First-principles data

clean Rh(111) vs. SiOCH modelled as methylated a-SiO$_2$ with 2.8 Si-CH$_3$/nm² and 1.4 OH/nm², initial uptake of bis(ethylcyclopentadienyl)ruthenium with no inhibitor, precursor at 10 Pa / transition-state theory on rev-vdW-DF2//r2SCAN+rVV10 (no better than guessing on published processes) (remark: this method missed its lab check on sticking probabilities; first steps on ideal surfaces, not a film's selectivity; one patch of a glass that a learned potential made; the slab may have a lower form; this approach missed its lab check on selectivity; uptake on Rh(111) may be too high; uptake on SiOCH may be too high) / log10 of the uptake rate ratio of Rh(111) to SiOCH at 250 °C: 17.8 / log10 of the uptake rate ratio of Rh(111) to SiOCH at 350 °C: 15.0